{"formula": "Ta2MnFeRu4", "sg": "I4/mmm", "xc": "LDA", "remark": "doubtful: it includes the strain energy of another functional's geometry", "E_mix (ref. TaMnRu₂ and TaFeRu₂, both P4/mmm) [meV atom⁻¹]": 45.42}